crystal	space group	method	volume per atom [A^3/atom]
Sn2As2Te5	P-3m1, trigonal	r²SCAN+rVV10	29.4